First-principles data

one iron atom on an unsupported 1H-WSe2 monolayer with two neighbouring selenium vacancies on the upper side, activated state for permeation through the membrane / r²SCAN+rVV10 / structural deformation energy of the sheet: 4.33 eV
sapphire (Al2O3), interstitial C atom, charge 0, atom: Al with 5 O at 1.84 to 2.08 Å and 1 C at 1.91 Å, 1.9 Å from the defect / PBEsol ΔSCF on r²SCAN geometries (remark: such values missed their lab check, which had only other elements) / ΔEB(Al 2p) relative to the perfect crystal: -0.96 eV
substitutional gold on an zirconium site in a-Ni50Zr50, averaged over the different sites / RPBE on r²SCAN geometries (remark: the same calculation in r2SCAN missed its lab check; a learned potential made the glass; only 1 site gave a value; sites were chosen for an easy hop of the host's atom) / excess activation energy of vacancy-mediated hopping over Zr's own (hop barrier difference less vacancy binding): 0.47 eV
antipolar orthorhombic (Pbca) HfO2 with Zn on 9.38% of the cation sites and compensating vacancies on 4.69% of the O sites, stress-free, one quasi-random Hf29Zn3O61 cell / r²SCAN (remark: not checked against measurements) / energy difference from the polar Pca2_1 phase, E − E(Pca2_1): -8.8 meV per formula unit
MgO in Fm-3m, Sn on Mg's site, neutral / HSE / nearest-neighbor Sn–O distance (6 O atoms): 2.27 Å / longitudinal force constant ΦL(Sn–O) for the 6 O atoms nearest to Sn: 3.3 eV/Å²
Si, C-S pair (C_i–S_Si), charge +1, spin 1/2, about Cs symmetry, nucleus: Si with 4 Si at 2.35 to 2.36 Å, 3.37 Å from the atom with the most spin, mean of 2 alike / r²SCAN on HSE06 geometries / Voronoi spin population of the atom: 0.032 electrons
aqueous cleavage of the B-N bond of B(OH)2-NHBH2 (a cluster model of boron nitride) by HF2⁻, 1 M etchant, 3 more waters treated explicitly, associative channel / LC-ωPBE-D3(BJ)/SMD//B3LYP-D4 (remark: this method missed its lab check) / G(reactant complex) − G(separated reactants) at 25 °C: 21.6 kJ/mol / ΔG_TS1 relative to the sum of the isolated reactants (B–F bond making, T = 25 °C): 56.3 kJ/mol / free energy of intermediate 1 (adduct) at 25 °C with respect to the separated reactants: 31.7 kJ/mol / Gibbs free energy of the second transition state (H transfer) relative to the separated reactants at 25 °C: 66.8 kJ/mol / Gibbs energy ΔG of the 2nd intermediate (addition complex) relative to the infinitely separated reactants at 25 °C: 63.6 kJ/mol / G(product complex) − G(separated reactants) at 25 °C: -22.6 kJ/mol
bimolecular gas-phase exchange TiBr4 + Al(CH3)3 → Ti(CH3)Br3 + Al(CH3)2Br / ωB97M-V//ωB97X-D3(BJ) / transmission coefficient κ (Eckart tunneling, highest TS, 100 °C): 1 / transmission coefficient κ (Eckart tunneling, highest TS, 200 °C): 1 / transmission coefficient κ (Eckart tunneling, highest TS, 300 °C): 1 / transmission coefficient κ (Eckart tunneling, highest TS, 400 °C): 1
Gd-substituted polar orthorhombic HfO2 with Gd on 6.25% of cation sites and 1.56% of the O sites vacant to compensate it, (001) film, equibiaxial strain +2%, one SQS realization, cell contents Hf30Gd2O63 / r²SCAN+rVV10 / effective coordination number (ECN) of Gd: 6.4 / average bond distance of Gd to its bonded neighbors: 2.308 Å / effective coordination number (ECN) of Hf: 6.5 / average bond distance of Hf to its bonded neighbors: 2.140 Å / effective coordination number (ECN) of O: 3.3 / average bond distance of O to its bonded neighbors: 2.145 Å
aqueous wet-etch step in which HF breaks the Si-Br bond of SiH2(SiH3)-Br (a cluster model for silicon previously etched with a halogen), 1 M etchant, 3 more waters treated explicitly, associative channel / DLPNO-CCSD(T)/CBS//B3LYP-D4 plus ωB97M-V/SMD solvation (remark: this method missed its lab check; the change with temperature is unreliable; rough, as its top isn't a saddle) / log10(k_Eyring/s⁻¹) per bond at 80 °C with 1 mol/L etchant: 5.8
bare iridium(111), H2 adsorbed, surface cell area 1.02 nm², p = 10 Pa / transition-state theory on r²SCAN+rVV10 / log10 of the equilibrium fractional coverage by the intact molecule at 250 °C, ignoring reactions: -6.1
surface-hydroxylated m-HfO2(-111) (2.3 OH_t and 2.3 OH_br per nm²), Zr atom (in Cl3Zr; bonded to 3 Cl, and to 3 O of the surface) of the adsorbed product of the step O-H* + ZrCl4 → O-ZrCl3* + HCl, 0.76 nm⁻² coverage / PBEsol ΔSCF on r²SCAN+rVV10 geometries (remark: its lab check passed, but had no case like this; its calibration, in a metal, may not carry over; the product may have lower forms; less sure for a transition metal in a compound) / Zr 3d5/2 XPS peak position on a binding-energy scale zeroed at the adsorbate-free surface's vacuum level and calibrated with one measured line: 186.80 eV
interstitial C atom at the Σ5 (310)[001] symmetric tilt boundary of fluorite-structured NiSi2, most favorable segregation site, 1 solute per 0.92 nm² / r²SCAN / distance from the C solute to the nearest Si atom: 1.90 Å / distance from the C solute to the nearest Ni atom: 2.09 Å / Bader charge of the carbon solute: -2.60 e / carbon solute atomic volume from Voronoi analysis: 9.9 Å3
bare amorphous InGaZnO4, etch step Br2(g) → Br (on 1 In and 1 Zn) + Br (on 1 O) (Br2 breaking its Br-Br bond), 1.16 nm² cell / HSE06-D3(BJ)//r²SCAN+rVV10 (remark: not checked against measurements; a lower path may exist; one patch of a glass that a learned potential made) / activation barrier (from an intermediate): 0.49 eV / barrier height relative to the separated reactants: -1.06 eV / back-reaction barrier from an intermediate: 0.15 eV / effective activation energy Ea,eff (greatest rise from any state to any later state): 0.49 eV
Pb2ZrTiO6 in R3m, Hf on Ti's site, in the growth that favours it most, with chemical potentials relative to the elements of -9.21 eV for Hf and -8.05 eV for Ti / r²SCAN with HSE06 band edges (remark: not checked against measurements) / formation energy at the VBM for charge state +2: 0.51 eV / formation energy at the VBM for charge state +1: -0.15 eV / formation energy at the VBM for charge state 0: 0.06 eV / midgap formation energy: 0.06 eV
gaseous ZnMe(NHMe), name: methyl(methylamido)zinc / B2GP-PLYP-D3(BJ)//ωB97X-D3(BJ) (remark: not checked against measurements) / first vertical ionization energy: 8.04 eV / adiabatic ionization energy (AIE): 7.84 eV
gaseous HfCl(OMe), name: chloro(methoxo)hafnium / r²SCAN-D4//ωB97X-D3(BJ) (remark: not checked against measurements; the spin-orbit correction may lower a closed shell slightly too much) / first vertical ionization energy: 7.33 eV / adiabatic ionization energy (AIE): 6.60 eV / EA_v: 0.69 eV / AEA: 0.78 eV
Cu in Fm-3m, large monolayer island on the (100) surface, unreconstructed, Wulff shape at 0 K from the step along [010] and the step along [011] / LDA on rescaled PBEsol geometries (remark: the same calculation in r2SCAN+rVV10 missed its lab check) / island aspect ratio (maximum width/minimum width): 1.37 / L_step/L_total for island edges along [010]: 4 % / L_step/L_total for island edges along [011]: 96 %
reaction InF(NH2)2(g) → InF(NH2)(g) + NH2(g) / ωB97M-V//ωB97X-D3(BJ) (remark: not checked against measurements) / 0 K bond dissociation energy: 3.00 eV
hydroxylated m-ZrO2(-111) with 4.5 × 10¹⁴ bridging OH/cm², reaction O-H* + HfCl4 → O-HfCl3* + HCl at a full inhibitor layer of acetylacetone (enol) (bound by Hacac + OH* → C5H7O2* + H2O; 3.0 per nm²), less one molecule per cell,, simulation cell cross-section 1.33 nm² / r²SCAN+rVV10 (remark: the reference layer relaxed to a lower form) / qB(reacting O, TS) from Bader charge analysis: -1.33 e / qB(reacting H, TS) from Bader charge analysis: 0.61 e / qB(reacting Hf, TS) from Bader charge analysis: 2.59 e / qB(reacting Cl, TS) from Bader charge analysis: -0.74 e
a-SiO2 slab with 4.1 surface OH per nm², reaction O-H* + Ru(EtCp)2 → O-Ru(EtCp)* + EtCpH (Ru(EtCp)2 = bis(ethylcyclopentadienyl)ruthenium) at a full inhibitor layer of pivalic acid (bound by tBuCOOH + OH* → C5H9O2* + H2O; 2.8 per nm²), less one molecule per cell,, surface cell area 1.45 nm², p = 10 Pa / transition-state theory on ωB97M-V//r²SCAN+rVV10 (remark: not checked against measurements; an unconfirmed saddle; one patch of a glass that a learned potential made; the separated products may be too high; the slab has a lower form; with estimated vibrations) / log10 of the net turnover frequency in s⁻¹ at 150 °C, neglecting competing reactions: -19.6 / log10 of the net turnover frequency in s⁻¹ at 250 °C, neglecting competing reactions: -16.2 / log10 of the net turnover frequency in s⁻¹ at 350 °C, neglecting competing reactions: -14.0
bare ruthenium(0001), reaction [C2H5S]* + Ru(EtCp)2 → EtCp* + [C2H5S]Ru(EtCp) (Ru(EtCp)2 = bis(ethylcyclopentadienyl)ruthenium) at a full inhibitor layer of ethanethiol (bound by EtSH → C2H5S* + ½ H2; 6.3 per nm²), less one molecule per cell,, surface cell area 1.57 nm², p = 10 Pa / transition-state theory on optB88-vdW//r²SCAN+rVV10 (remark: not checked against measurements; from a constrained structure, not a true saddle; with estimated vibrations) / lg(k/s⁻¹) for the reaction starting from the adsorbed state, 250 °C: -34.2
gas-phase dissociative electron attachment e⁻ + InMe(NiPr2) → In(NiPr2) + CH3⁻ / ωB97M-V//ωB97X-D3(BJ) (remark: not checked against measurements) / 0 K thermochemical threshold energy: 0.72 eV
Lu3Ir in Pnma, orthorhombic, at the r2SCAN equilibrium geometry, lattice constants ordered c < a < b / r²SCAN+SOC + Boltzmann transport with a constant mean free path (remark: the same calculation in r2SCAN missed its lab check; the mean Hall coefficient's sign depends on the scattering that is assumed) / ordinary RH (B ∥ a, B → 0, 295 K): -7.96 ×10⁻¹⁰ m³/C / weak-field ordinary Hall coefficient at 295 K with the magnetic field along the b axis: 1.15 ×10⁻¹⁰ m³/C / ordinary part of the weak-field Hall coefficient at 295 K for H//c (RH < 0 if electron-like): 2.90 ×10⁻¹⁰ m³/C / 295 K ordinary Hall coeff. (low field, avg. over directions, − for electrons, + for holes): -1.30 ×10⁻¹⁰ m³/C